{"formula": "Eu2FeSbO7", "sg": "Imma", "xc": "r2SCAN+U", "net spin moment [μ_B/atom]": 1.09}
{"formula": "rhombohedral Na2TlMnCl6", "sg": "R3, No. 146", "xc": "r2SCAN+U+rVV10", "net spin moment [μ_B/atom]": 0.00}
{"formula": "Cs2TcI2Br4", "sg": "I4/mmm", "xc": "r2SCAN+rVV10", "net spin moment [μ_B/atom]": 0.00}
{"formula": "monoclinic Ag3NpSe4", "sg": "C2/m, No. 12", "xc": "r2SCAN", "net spin moment [μ_B/atom]": 0.35}
{"formula": "hexagonal CeRh6Si4", "sg": "P-6m2, No. 187", "xc": "r2SCAN", "net spin moment [μ_B/atom]": 0.00}
{"formula": "monoclinic K2NaRuF6", "sg": "P21/c, No. 14", "xc": "r2SCAN", "net spin moment [μ_B/atom]": 0.00}
{"formula": "monoclinic AlCrSe3", "sg": "P21/m, No. 11", "xc": "r2SCAN+rVV10", "net spin moment [μ_B/atom]": 0.00}
{"formula": "cubic Cs4TlMn3Br12", "sg": "Im-3m, No. 229", "xc": "r2SCAN+U+rVV10", "net spin moment [μ_B/atom]": 0.00}
{"formula": "trigonal Rb3PbNp2O9", "sg": "P-3m1, No. 164", "xc": "r2SCAN+U", "net spin moment [μ_B/atom]": 0.00}
{"formula": "rhombohedral NiSO3·6H2O", "sg": "R3, No. 146", "xc": "r2SCAN+U+rVV10", "net spin moment [μ_B/atom]": 0.09}
{"formula": "monoclinic Rb3KPd2As2", "sg": "Pm, No. 6", "xc": "r2SCAN+rVV10", "net spin moment [μ_B/atom]": 0.13}
{"formula": "VMnAs", "sg": "Amm2", "xc": "r2SCAN", "net spin moment [μ_B/atom]": 0.07}
{"formula": "KV4O10", "sg": "Cm", "xc": "r2SCAN+U", "net spin moment [μ_B/atom]": 0.00}
{"formula": "Ta4MnGe", "sg": "P4/mcc", "xc": "r2SCAN", "net spin moment [μ_B/atom]": 0.00}
{"formula": "hexagonal La5AuGe3", "sg": "P-62m, No. 189", "xc": "r2SCAN", "net spin moment [μ_B/atom]": 0.19}
{"formula": "orthorhombic V2Co3Ir3", "sg": "Pmmm, No. 47", "xc": "r2SCAN", "net spin moment [μ_B/atom]": 0.00}